DFT results

compound & case & functional & remark & result \\
\hline
m-ZrO$_{2}$ (001) slab in vacuum (P21/c, 8 cation layers) & with 2 × (O replaced by 2 F) on each face per 27 Å² cell & r2SCAN+rVV10 & not checked against measurements & CN_eff (cation layer 1 from the surface, two-face average) 6.6; CN_eff (cation layer 2 from the surface, two-face average) 6.8; CN_eff (cation layer 3 from the surface, two-face average) 6.8; CN_eff (cation layer 4 from the surface, two-face average) 6.8 \\
m-HfO$_{2}$ (100) slab in vacuum (P21/c, 12 cation layers) & bare & r2SCAN+rVV10 & not checked against measurements & CN_eff (cation layer 1 from the surface, two-face average) 5.3; CN_eff (cation layer 2 from the surface, two-face average) 6.7; CN_eff (cation layer 3 from the surface, two-face average) 6.8; CN_eff (cation layer 4 from the surface, two-face average) 6.8; CN_eff (cation layer 5 from the surface, two-face average) 6.8; CN_eff (cation layer 6 from the surface, two-face average) 6.8 \\